Calculated properties

Calculations on Pb2SnS3 (100) [Immm] (t_film = 4.1 Å) with DFT (LDA) yield a conduction band minimum below the vacuum level of 3.3 eV.
Calculations on Pb5HgTe6 (010) [C2/m] (t_film = 20.3 Å) with hybrid DFT (HSE06) yield a theoretical energy gap of 0.5 eV.
Calculations on the (100) surface of Ni4InSn6 [I-42m] (10.1 Å film) with DFT (LDA) yield a DOS near EF (about ±0.2 eV) of 0.588 states/eV per atom.
Calculations on V2PdAgS4 (11-20) [P-3m1] (t_film = 6.2 Å) with hybrid DFT (HSE06) (remark: doubtful: it includes the strain energy of another functional's geometry) yield a specific surface energy of 1.0 J/m2.
With SCAN+rVV10, we obtain for a neutral In-on-Ga antisite (site 1 of 2) in InGaAlAs3 [C2] (36-atom cell, from the pure elements) (remark: doubtful: it includes the strain energy of another functional's geometry) an E_form of 0.1 eV.
Calculations on Ni7PtAl4 [Pm] with PET-OMat-S (machine-learned potential) yield a speed of sound (shear waves, polycrystal) of 2.795 km s⁻¹ and a Debye temperature from elastic wave velocities of 408.1 K.
Calculations on NbNi3 (0001) [P6_3/mmc] (t_film = 6.4 Å) with hybrid DFT (HSE06) (remark: doubtful: it includes the strain energy of another functional's geometry) yield a specific surface energy of 2.3 J/m2.
Calculations on the (001) surface of HfTaSi [I4/mmm] (21.7 Å film) with DFT-PBEsol yield a specific surface energy of 2.2 J/m2.